Formula	Symmetry	Case	Theory	Remark	Result
cubic Y2O3	#206	Sn substituting for Y, in its lowest form at each charge	r2SCAN	not checked against measurements	transition level above valence band (+1/-1) 3.29 eV; pressure coefficient of the transition level's height above the valence band (+1/-1) 47 meV/GPa; pressure coefficient of the transition level's depth below the conduction band (+1/-1) -20 meV/GPa
substitutional defect Ge_S in an unsupported 1T-SnS2 sheet one monolayer thick	-	-	HSE06	the same atoms are lower as another defect; such values missed their lab check	transition level above valence band (0/-1) 2.11 eV; transition level below conduction band (0/-1) 0.41 eV; transition level relative to the vacuum level (0/-1) -5.33 eV; transition level above valence band (+2/0) 1.09 eV; transition level below conduction band (+2/0) 1.43 eV; transition level relative to the vacuum level (+2/0) -6.35 eV